Calculated properties

1. rhombohedral In6TeO12 (R-3, #148): r2SCAN meta-GGA photon energy at which the absorption coefficient reaches 10 μm⁻¹ 3.680 eV, reflectivity R(λ = 589 nm) 13.18 %, refractive index at a wavelength of 589 nm 2.140, k (589 nm) 0.012, refractive index at a wavelength of 193 nm 2.147, k (193 nm) 0.569
2. B1 zirconium mononitride, O(N) defect, 1 out of 16: r2SCAN meta-GGA lattice constant a 4.590 angstrom, average nearest-neighbor distance at the 6-coordinate dopant site 2.390 angstrom, ΔV/V (per-atom volumes) 0.169 %